According to r2SCAN+rVV10, orthorhombic magnesium tetraboride (Pnma, No. 62) has a net moment of 0.00 μB per atom.
At the r²SCAN level, rhombohedral AlFe₂Y (R3̄m, No. 166) shows a net moment of 0.00 μB per atom.
At the r²SCAN level, cubic PbTh (Fm3̄m, No. 225) shows a net moment of 0.00 μB per atom.
According to r²SCAN, tetragonal Cu₂PbTh₂ (P4/mbm, No. 127) has a net moment of 0.00 μB per atom.